DFT results

We ran vdW-DF on anatase HfO2 (I41/amd) (+1% biaxial strain in the (001) plane) and found that its hole conductivity effective mass (directional harmonic mean) is 1.808 m_0, its energy relative to the unstrained structure is 2.607 meV per atom and its mean biaxial stress (tension positive) is 2.814 GPa. We ran mBJ on InLiH2F2 (R3m) and found that its hole conductivity effective mass (directional harmonic mean) is 1.259 m_0. When LaPb2NbO6 (Amm2) is calculated with PBEsol (remark: doubtful), the hole conductivity effective mass (directional harmonic mean) is 0.912 m_0. When HfSiO4 (F-43m) (-1% biaxial strain in the (111) plane) is calculated with LDA (remark: doubtful), the hole conductivity effective mass (directional harmonic mean) is 1.954 m_0.